Simulation summary

Compound, Symmetry, Case, Method, Remark, Result
V3Ru, Fm-3m, -, GGA-PBEsol, without LO-TO splitting, maximum zone-center phonon frequency (no LO-TO splitting) 303 cm⁻¹
B3AsSb2, "P3m1, #156", -, GGA-PBEsol, -, calculated VBM–CBM gap 0.30 eV
Co6HfSi2Ge4, "P-6m2, #187", -, LDA, -, calculated VBM–CBM gap 0.00 eV
TaBiPb2O6, "I4/m, #87", -, LDA, -, cell volume per atom 14.4 Å³ per atom
HfWC2, P3m1, -, GGA-PBE, -, formation energy per atom -0.03 eV atom⁻¹
Mn3Mg2LiO8, "R3m, #160", "-3.6% biaxial strain in the (0001) plane, other dimensions held", GGA-PBEsol, -, net magnetization 0.57 μB/atom
Ru2BiKO6, "P4/mmm, #123", -, r²SCAN, doubtful: it includes the strain energy of another functional's geometry, formation energy per atom -1.25 eV atom⁻¹
Sn2InCu3Ag2, "Pm, #6", -1% uniaxial strain along [010], GGA-PBE, -, density of states within about 0.2 eV of the Fermi energy 0.301 states/eV per atom; E(ε) − E(0) 0.351 meV per atom; uniaxial stress (tension positive) -0.627 GPa
SmLa, R-3m, -, GGA-PBEsol, -, theoretical density 7.204 g/cm3; average nearest-neighbor distance 3.608 Å; cell parameter a 3.608 Å; unit cell dimension c 17.75 Å; min. NN distance for Sm 3.608 Å
TaNb3Mo2, P-3m1, +1.5% shear strain between [0001] and [1-100], PET-MAD-S 1.6 (machine-learned potential), -, E(ε) − E(0) 0.703 meV per atom; shear stress σs 0.874 GPa
yttrium monotelluride (YTe), "P-6m2, #187", "+2.25% biaxial strain in the (0001) plane, other dimensions held", GGA-PBEsol, -, density of states within about 0.2 eV of the Fermi energy 1.393 states/eV per atom; mean Fermi velocity ⟨vF⟩ 2.618 10⁵ m/s
GeSi2, "P-3m1, #164", +2.4% biaxial strain in the (0001) plane, GGA-PBEsol, -, cell parameter a 3.987 Å; unit cell dimension c 9.432 Å; theoretical density 3.294 g/cm3; average nearest-neighbor distance 2.377 Å; shortest Si–neighbor distance in the first coordination shell 2.351 Å; maximum distance from Si to its first-shell neighbors 2.428 Å